DFT results

r2SCAN predicts that Zn₂AuInO₄ [R3m] has a mass that the first step gives off as Zn of 12.9 %.